Simulation summary

Compound; Symmetry; System; Theory; Result; observed
SbTeBr; P21/m; -; r2SCAN+D3(BJ); "a 7.186 angstrom; cell parameter along the b axis 4.179 angstrom; cell length c 7.260 angstrom; D_calc 5.356 g/cc; average nearest-neighbor distance 2.975 angstrom; mean Sb–neighbor distance (6 nearest neighbors) 3.006 angstrom"; -
wurtzite ZnS; P63mc; uniaxial strain ∥ [1-100]: -3%; r²SCAN; "a 3.732 angstrom; cell length c 6.271 angstrom; D_calc 4.189 g/cc; average nearest-neighbor distance 2.316 angstrom; shortest S–neighbor distance in the first coordination shell 2.316 angstrom; distance from S to its farthest first-shell neighbor 2.330 angstrom"; "unstrained ZnS (wurtzite 2H, P63mc): density 4.09 g/cm³ (X-ray density); unstrained ZnS (wurtzite, P63mc): a = 3.82, c = 6.238 Å"